Calculated properties

crystal  space group  case  method  remark  result
gas-phase adduct of Pt(CH3)2(CO) with HBr preceding oxidative addition to form PtH(CH3)2Br(CO)  -  multiplicity = 1  ωB97X-D3(BJ)  -  relative entropy at 298 K and 1 bar (vs. separated reactants) -140.8 J/(mol K); net Hirshfeld charge on the first reactant moiety -0.19 e
clean (110) surface of copper  -  band of the antisymmetric N-C stretch of CH3 bonded to N (mixed with the rock of CH3 bonded to N; one mode per cell) at the reacting site after the step SiMe3(NMe2) → SiMe3* + NMe2*, slab model with a cell area of 1.1 nm²  r²SCAN+rVV10  the product may have lower forms  ⟨d⟩ of the stretching bonds 1.462 Å; Cartesian IFC between the bonded atoms in the bond direction 18.6 eV/Å²; contribution of the assigned motion to the band 66 %
gaseous methylamine (MeNH2)  -  C atom (bonded to 3 H and N), isolated molecule  all-electron r²SCAN ΔSCF on r²SCAN+rVV10 geometries  -  C 1s binding energy shift relative to C bonded to 4 H in gas-phase CH4 0.75 eV
a-GaZnO (Ga:Zn = 1:2)  -  Ga atom (bonded to 4 O; 3.44 Å from the defect) at interstitial H (charge -1; as H on metal; nearest metals Ga at 1.6 Å, Ga at 2.4 Å, Zn at 3.0 Å, Zn at 3.2 Å and Zn at 3.3 Å)  HSE06 on r²SCAN geometries  such values missed their lab check; a learned potential made the glass; usually not the lowest form at this charge; includes a lasting rearrangement of the glass  ⁷¹Ga C_Q 28.8 MHz
wurtzite Al0.67Sc0.33N(0001) capacitor with short-circuited Mo(110) electrodes  -  8 cation planes thick, ordered alloy with zigzag chains of the rarer cation, bcc Mo strained to fit the film, abrupt single-domain model, with 1/3 H added for each outermost cation at its top interface, polarized away from the top interface  RPBE on r²SCAN+rVV10 geometries  not checked against measurements  through-thickness electric field in the film (positive along P, negative against it) 1.7 MV/cm
a-InGaO (In:Ga = 1:5)  -  O atom (bonded to 3 Ga at 1.85 to 1.92 Å), melt-quench model no. 7, without defects  r2SCAN meta-GGA  such values missed their lab check; a learned potential made the glass  C_Q(¹⁷O) 6.76 MHz; EFG asymmetry parameter η 0.17
(V_N + 2H) defect near the interface of Si3N4 on the polar surfaces of GaN  -  interface 1, GaN (0001) (Ga face)/amorphous Si3N4, d = 1.5 Å into the Si3N4  HSE06 hybrid DFT  one site in one model; this method missed its lab check  (+1/-1) charge transition level above the VBM of GaN 2.78 eV
the reaction cyclo[CCCHCHCH]* → cyclo[CCCCHCH]* + H* on Si/Ti-terminated Ti5Si3(0001)  -  -  RPBE//rev-vdW-DF2  not checked against measurements; the program warned about an electronic state  ΔE of reaction with adsorbates at infinite separation -0.78 eV
the gas-phase ligand exchange WHCl5 + SiH4 → WH2Cl4 + SiH3Cl  -  -  ωB97M-V//ωB97X-D3(BJ)  not checked against measurements  ΔH of reaction at 298 K -60.7 kJ/mol; reaction Gibbs energy Δ_rG at 100 °C and 1 bar -66.2 kJ/mol; reaction Gibbs energy Δ_rG at 200 °C and 1 bar -67.7 kJ/mol; reaction Gibbs energy Δ_rG at 300 °C and 1 bar -69.2 kJ/mol; reaction Gibbs energy Δ_rG at 400 °C and 1 bar -70.7 kJ/mol
reconstructed variant of F-bearing amorphous Al2O3  -  one impact of a neutral 25 eV Ar atom, normal incidence, impact line 0.41 Å from an Al atom 1.6 Å below the top and 1.94 Å from an O atom 0.8 Å below the top, slab at 0 K  r²SCAN molecular dynamics  one trajectory, not a mean; a learned potential made the glass  Ar projectile depth at deepest penetration (from the topmost host atom, positive downward) 0.45 Å; minimum projectile–Al separation during the impact 1.54 Å; minimum projectile–F separation during the impact 3.15 Å; minimum projectile–O separation during the impact 1.96 Å; max. recoil energy (target Al atoms) 7.20 eV; max. recoil energy (target O atoms) 5.16 eV
transition structure for formation of Al(C2H5)3 and Zn(C2H5)Cl via gas-phase ligand exchange of Al(C2H5)2Cl with Zn(C2H5)2  -  on the S = 0 spin surface  ωB97X-D3(BJ)  -  r_Al–Cl (breaking bond) 2.11 Å; MBO of the breaking Al–Cl bond 1.12; r_Zn–C (breaking bond) 1.96 Å; MBO of the breaking Zn–C bond 0.96; incipient Al–C bond distance 3.76 Å; Mayer bond order (MBO) of the Al–C bond being formed 0.00
clean (0001) surface of titanium  -  surface Ti atom (bonded to 9 Ti, and to 2 Cl of the adsorbate; 0.1 Å above the adsorbate-free surface's top heavy atom; one of 2 alike) beside the adsorbed product of the step MoCl5 → MoCl4* + Cl*, 0.84 nm⁻² coverage  r²SCAN ΔSCF on r²SCAN+rVV10 geometries  its lab check passed, but had no case like this; the product may have lower forms  Ti 2p3/2 binding energy (referenced to the Fermi level, calibrated to one measured line) 453.83 eV; E_B(Ti 2p3/2) − E_B(substrate Ti 2p3/2) 0.10 eV; Ti 2p3/2 XPS shift due to initial-state effects, measured from the substrate's own peak 0.29 eV; core-hole screening contribution to the Ti 2p3/2 BE shift relative to the substrate signal -0.19 eV
3C-SiC  F-43m  B on C's site next to a vacancy of C, 3C polytype, charge 0, spin 1/2, about Cs symmetry, nucleus: C with 4 Si at 1.86 to 1.89 Å, 3.56 Å from the atom with the most spin, mean of 2 alike  DD-PBE0 on HSE06 geometries  -  isotropic HFCC for ¹³C 15.6 MHz; b(¹³C) (where A∥ = a + 2b) 3.14 MHz; spin-up minus spin-down electron count in the atom's Voronoi cell 0.030 electrons
amorphous In2O3  -  In atom (bonded to 7 O; to 6 O without the defect; 2.60 Å from the defect) at interstitial H (charge -1; as a hydroxyl; nearest metals In at 2.6 Å, In at 2.7 Å, In at 2.8 Å, In at 2.8 Å and In at 2.9 Å)  LAK on r²SCAN geometries  such values missed their lab check, which had only other elements; a learned potential made the glass; metals trap two of the electrons, and in HSE06 such forms are almost never as stable as charge +1; includes a lasting rearrangement of the glass  C_Q (e²qQ/h) of ¹¹⁵In 188 MHz
trimolybdenum silicide  No. 223  interstitial P (P_i), phosphorus in its most stable position, adjacent to 1 Si and 3 Mo, with off-site displacement of host Si  r2SCAN meta-GGA  -  net Bader charge of phosphorus -1.41 e; P Bader volume 14.7 Å³
rhombohedral barium titanate  -  Y incorporated on the Ba sublattice (Y_Ba), chemical potentials referenced to the elemental phases  r²SCAN with HSE06 band edges  not checked against measurements  E_form (E_F at midgap) -1.61 eV; most stable charge state with the Fermi level at midgap 1 e
monoclinic HfO2  P21/c  S on O's site next to Sn on Hf's site, charge +4, at a 3-fold site of O, C1 symmetry, local vibrational mode: the highest of 2, mainly a stretch of O-S  r2SCAN meta-GGA  its lab check passed, but had no case like this  harmonic isotope shift for ³²S → ³⁴S at the S atom of the defect -8.6 cm^-1; ¹⁶O → ¹⁸O isotope shift of the harmonic frequency for an O atom 1.54 Å from the defect S atom -36.5 cm^-1
aqueous In(OH)F(H2O)-OIn(OH)2(H2O) + H3PO4 reaction (In–O cleavage, In2O3 cluster model)  -  3 added explicit waters, c(etchant) = 1 mol/L, via initial addition of the new group to the metal  ωB97M-V/SMD//B3LYP-D4  this method missed its lab check; the metal has fewer neighbors than in many solids, so may react far more easily than its film; the metal may hold too few waters; ωB97M-V's barriers on metals are below measured ones; forms with a further bridge, which can be much lower, were left out  in vacuo electronic energy contribution to the free energy of activation at 25 °C 14.5 kJ/mol; continuum solvation contribution to ΔG‡ at 25 °C 26.8 kJ/mol; ZPE contribution to ΔG‡ at 25 °C 2.5 kJ/mol; thermal enthalpy part of the Gibbs energy barrier at 25 °C -4.2 kJ/mol; entropic contribution (−TΔS‡) to the Gibbs free energy of activation at 25 °C 8.6 kJ/mol
C2H5 adsorbed on Ru(0001) precovered with 2.9 PF3 per nm²  -  1.02 nm² cell  optB88-vdW//rev-vdW-DF2  the same calculation in rev-vdW-DF2 missed its lab check on clean surfaces  formation energy with CH4(g) and H2(g) as reference states 0.74 eV; E_ads − E_ads(clean surface), positive if weaker -0.09 eV
hydrogen interstitial near the heterointerface of an amorphous Y2O3 film on amorphous SiO2  -  depth of 2.0 Å in amorphous SiO2 from interface 1, 1 O neighbor(s) in charge state +1, 1 Si neighbor(s) in charge state -1  HISS  one site in one model; includes a wider rearrangement of the stack; the H stays a proton, with its electrons on the stack's own atoms; not converged with the cell's size; the same calculation in HSE06 missed its lab check  defect effective U parameter centered on charge state 0 -3.61 eV
inward diffusion of Si at the Nb(110) surface  -  1.6 Si atoms/nm², from its most stable site on the surface to that 2.15 to 4.3 Å deep  r²SCAN+rVV10 on rescaled rev-vdW-DF2 geometries  not checked against measurements; a lower route may have been missed; the saddle leads to a state with a displaced host atom  overall electronic energy barrier (w/o ZPVE) 3.38 eV
tantalum carbide  No. 225  free-standing 2.9 nm thick (100) film, 13-layer slab at 300 K, current in the [011] direction  PBEsol + non-self-consistent spin-orbit coupling on rescaled r²SCAN geometries  not checked against measurements  ballistic conductance per width G/W at -0.2 eV relative to the Fermi level 34.2 G₀/nm; ballistic conductance per width G/W at -0.1 eV relative to the Fermi level 35.6 G₀/nm; ballistic conductance per width G/W at +0.1 eV relative to the Fermi level 39.8 G₀/nm; ballistic conductance per width G/W at +0.2 eV relative to the Fermi level 41.1 G₀/nm
reaction Co(CF3)(CO)3(g) → Co(CO)3(g) + CF3(g)  -  -  PBE0-D3(BJ)//ωB97X-D3(BJ)  not checked against measurements; the double hybrid and the other functionals disagree; a ground state's spin is unsure  0 K bond dissociation energy 1.80 eV
ordered Mg0.75Cd0.25Te  No. 215  Li incorporated on the Cd sublattice (Li_Cd), chemically ordered alloy  r²SCAN+rVV10  -  Q_Bader(Li), q = -1 0.88 e